Calculated properties

formula  symmetry  case  expt.  functional  remark  result
Pb2ZnGe2O7  P-421m  at 9 GPa  -  HSE06  -  strong-absorption onset (α = 10 μm⁻¹) 4.855 eV; 589 nm reflectivity 11.83 %; RI at 589 nm 2.049; extinction coefficient k at 589 nm 0.000; RI at 193 nm 2.378; extinction coefficient k at 193 nm 0.677
NaBaAgHfS4  P-42c  -  -  r2SCAN  -  strong-absorption onset (α = 10 μm⁻¹) 3.098 eV; 589 nm reflectivity 19.17 %; RI at 589 nm 2.557; extinction coefficient k at 589 nm 0.044; RI at 193 nm 1.923; extinction coefficient k at 193 nm 1.526
γ-silicon nitride  -  -  Si3N4 (amorphous): refractive index 2.05  r2SCAN  -  strong-absorption onset (α = 10 μm⁻¹) 6.498 eV; 589 nm reflectivity 14.41 %; RI at 589 nm 2.224; extinction coefficient k at 589 nm 0.000; RI at 193 nm 2.786; extinction coefficient k at 193 nm 0.122
BeHg3S4  P-43m  at p = 2 GPa  -  r2SCAN  -  strong-absorption onset (α = 10 μm⁻¹) 2.408 eV; 589 nm reflectivity 26.07 %; RI at 589 nm 3.046; extinction coefficient k at 589 nm 0.334; RI at 193 nm 2.323; extinction coefficient k at 193 nm 1.549
CuGaSnSe4  Imma  cell parameters taken from CuAlSnSe4  -  r2SCAN  -  strong-absorption onset (α = 10 μm⁻¹) 1.364 eV; 589 nm reflectivity 31.07 %; RI at 589 nm 3.366; extinction coefficient k at 589 nm 0.686; RI at 193 nm 1.797; extinction coefficient k at 193 nm 2.316
Ag2CdSnTe4  I-42m  ε_[001] = +1%, uniaxial  -  M11  -  strong-absorption onset (α = 10 μm⁻¹) 4.591 eV; 589 nm reflectivity 16.44 %; RI at 589 nm 2.364; extinction coefficient k at 589 nm 0.000; RI at 193 nm 2.544; extinction coefficient k at 193 nm 0.865
TiZrO4  C2/m  ε_[001] = -1.5%, uniaxial  TiZrO4 (Pbcn): refractive index 2.2 (film, at 500 nm)  HSE06  -  strong-absorption onset (α = 10 μm⁻¹) 5.016 eV; 589 nm reflectivity 12.89 %; RI at 589 nm 2.120; extinction coefficient k at 589 nm 0.000; RI at 193 nm 2.159; extinction coefficient k at 193 nm 1.264
zinc telluride  P4_2/mnm  +4.5% shear deformation between [110] and [001]  unstrained ZnTe (zincblende, F-43m): refractive index 2.7 (300 K)  r2SCAN+D3(BJ)  -  strong-absorption onset (α = 10 μm⁻¹) 2.966 eV; 589 nm reflectivity 27.22 %; RI at 589 nm 3.179; extinction coefficient k at 589 nm 0.080; RI at 193 nm 1.621; extinction coefficient k at 193 nm 2.516
lithium nitride  Pm-3m  -  Li3N (P6/mmm): refractive index 2.12 (at 589 nm, only one index listed)  WC  -  strong-absorption onset (α = 10 μm⁻¹) 2.335 eV; 589 nm reflectivity 24.17 %; RI at 589 nm 2.880; extinction coefficient k at 589 nm 0.372; RI at 193 nm 0.583; extinction coefficient k at 193 nm 0.947
ZnHF  Pmn21  -  -  TASK  -  strong-absorption onset (α = 10 μm⁻¹) 4.566 eV; 589 nm reflectivity 8.846 %; RI at 589 nm 1.847; extinction coefficient k at 589 nm 0.000; RI at 193 nm 1.299; extinction coefficient k at 193 nm 0.696
Cs5AuO2Te  P4/mmm  ε_[001] = +1.5%, uniaxial  -  r2SCAN  -  strong-absorption onset (α = 10 μm⁻¹) 2.732 eV; 589 nm reflectivity 12.73 %; RI at 589 nm 2.109; extinction coefficient k at 589 nm 0.023; RI at 193 nm 1.429; extinction coefficient k at 193 nm 0.946
HfGeO4  C2/m  on the lattice of TiGeO4  -  evGW0@r2SCAN  -  strong-absorption onset (α = 10 μm⁻¹) 7.252 eV; 589 nm reflectivity 9.056 %; RI at 589 nm 1.861; extinction coefficient k at 589 nm 0.000; RI at 193 nm 2.136; extinction coefficient k at 193 nm 0.000
YSiO  R-3m  -  -  LDA  -  strong-absorption onset (α = 10 μm⁻¹) 1.674 eV; 589 nm reflectivity 37.81 %; RI at 589 nm 3.890; extinction coefficient k at 589 nm 1.053; RI at 193 nm 1.514; extinction coefficient k at 193 nm 1.859
Mg2ZnCdO4  C2/m  -  -  PBEsol  -  strong-absorption onset (α = 10 μm⁻¹) 3.340 eV; 589 nm reflectivity 14.44 %; RI at 589 nm 2.226; extinction coefficient k at 589 nm 0.007; RI at 193 nm 2.006; extinction coefficient k at 193 nm 0.735
SrBi2O6  P-31m  -  -  PBEsol  -  strong-absorption onset (α = 10 μm⁻¹) 2.461 eV; 589 nm reflectivity 20.08 %; RI at 589 nm 2.593; RI at 193 nm 2.342; extinction coefficient k at 193 nm 0.670
cesium lead iodide  Cmcm  -0.8% isotropic strain within the (001) plane  unstrained CsPbI3 (phase not stated): refractive index 2.46 (at 435 nm)  r2SCAN  -  strong-absorption onset (α = 10 μm⁻¹) 2.940 eV; 589 nm reflectivity 17.37 %; RI at 589 nm 2.429; extinction coefficient k at 589 nm 0.000; RI at 193 nm 1.823; extinction coefficient k at 193 nm 0.642
Ag3AlGa2S6  P31m  P31m order with 67% unlike pairs  -  PBEsol  -  strong-absorption onset (α = 10 μm⁻¹) 2.046 eV; 589 nm reflectivity 34.45 %; RI at 589 nm 3.756; extinction coefficient k at 589 nm 0.550; RI at 193 nm 2.335; extinction coefficient k at 193 nm 2.187
Ba2Ga2O5  Imma  -  -  r2SCAN  -  strong-absorption onset (α = 10 μm⁻¹) 4.073 eV; 589 nm reflectivity 14.58 %; RI at 589 nm 2.231; extinction coefficient k at 589 nm 0.086; RI at 193 nm 2.348; extinction coefficient k at 193 nm 0.587
Sn3HfS3Se5  P3m1  +2% (0001) biaxial strain, out-of-plane dimension fixed  -  rev-vdW-DF2  -  strong-absorption onset (α = 10 μm⁻¹) 1.582 eV; 589 nm reflectivity 37.92 %; RI at 589 nm 3.817; extinction coefficient k at 589 nm 1.179; RI at 193 nm 1.370; extinction coefficient k at 193 nm 2.320
hexagonal tungsten disilicide  -  ε_[0001] = +2%, uniaxial  unstrained WSi2 (C11b, I4/mmm): refractive index 3.793 (single crystal, at 400 nm, in the basal plane, reflectivity and ellipsometry)  HSE06  -  strong-absorption onset (α = 10 μm⁻¹) 1.488 eV; 589 nm reflectivity 51.15 %; RI at 589 nm 5.753; extinction coefficient k at 589 nm 1.225; RI at 193 nm 2.671; extinction coefficient k at 193 nm 3.652
NaLiRaSnS4  I-4  cell parameters taken from NaLiRaSnSe4  -  HSE06  -  strong-absorption onset (α = 10 μm⁻¹) 4.130 eV; 589 nm reflectivity 12.73 %; RI at 589 nm 2.109; extinction coefficient k at 589 nm 0.000; RI at 193 nm 2.380; extinction coefficient k at 193 nm 1.665
Sr2OTe  P4/nmm  at p = 2 GPa  -  B3LYP  -  strong-absorption onset (α = 10 μm⁻¹) 4.372 eV; 589 nm reflectivity 14.06 %; RI at 589 nm 2.200; extinction coefficient k at 589 nm 0.000; RI at 193 nm 2.332; extinction coefficient k at 193 nm 1.357
BeZn3TeS3  R3m  ordered Cm structure with 50% unlike-atom pairs  -  r2SCAN  -  strong-absorption onset (α = 10 μm⁻¹) 3.718 eV; 589 nm reflectivity 20.67 %; RI at 589 nm 2.667; extinction coefficient k at 589 nm 0.041; RI at 193 nm 2.631; extinction coefficient k at 193 nm 2.516
MnGaNO  Pca2_1  cell parameters taken from ZnGaNO  -  PBEsol  -  strong-absorption onset (α = 10 μm⁻¹) 3.462 eV; RI at 589 nm 2.455; RI at 193 nm 2.197; extinction coefficient k at 193 nm 1.238
K2Li4SbAs  Pmm2  +0.75% isotropic strain within the (001) plane  -  r2SCAN  -  strong-absorption onset (α = 10 μm⁻¹) 2.488 eV; 589 nm reflectivity 24.75 %; RI at 589 nm 2.974; extinction coefficient k at 589 nm 0.130; RI at 193 nm 0.897; extinction coefficient k at 193 nm 1.505
CdAs2  I4122  +2% biaxial strain in the (110) plane, other dimensions held  -  sX-LDA  -  strong-absorption onset (α = 10 μm⁻¹) 1.719 eV; 589 nm reflectivity 44.14 %; RI at 589 nm 4.673; extinction coefficient k at 589 nm 1.132; RI at 193 nm 1.215; extinction coefficient k at 193 nm 2.157
La3Cu3Sb4  I-43d  -  -  PBEsol  -  strong-absorption onset (α = 10 μm⁻¹) 1.107 eV; 589 nm reflectivity 54.66 %; RI at 589 nm 4.503; extinction coefficient k at 589 nm 3.072; RI at 193 nm 1.254; extinction coefficient k at 193 nm 2.212
CsKSeF6  P312  -  -  DD-RSH-CAM  -  strong-absorption onset (α = 10 μm⁻¹) 8.952 eV; 589 nm reflectivity 2.885 %; RI at 589 nm 1.409; extinction coefficient k at 589 nm 0.000; RI at 193 nm 1.513; extinction coefficient k at 193 nm 0.000
Cs2Al2Se3S  Pm  -  -  r2SCAN  -  strong-absorption onset (α = 10 μm⁻¹) 4.444 eV; 589 nm reflectivity 11.01 %; RI at 589 nm 1.993; extinction coefficient k at 589 nm 0.000; RI at 193 nm 2.329; extinction coefficient k at 193 nm 1.282
Mn3WO6  R-3  -  -  HSE06  not the ground state  strong-absorption onset (α = 10 μm⁻¹) 2.724 eV; 589 nm reflectivity 18.88 %; RI at 589 nm 2.537; extinction coefficient k at 589 nm 0.000; RI at 193 nm 2.402; extinction coefficient k at 193 nm 0.971
Sc2VAsO8  Amm2  -  -  r2SCAN  -  strong-absorption onset (α = 10 μm⁻¹) 4.083 eV; 589 nm reflectivity 12.61 %; RI at 589 nm 2.101; extinction coefficient k at 589 nm 0.000; RI at 193 nm 2.181; extinction coefficient k at 193 nm 1.038
Ga4AlP5  I-4m2  at p = 4.5 GPa  -  r2SCAN  -  strong-absorption onset (α = 10 μm⁻¹) 3.360 eV; 589 nm reflectivity 28.25 %; RI at 589 nm 3.269; extinction coefficient k at 589 nm 0.005; extinction coefficient k at 193 nm 3.149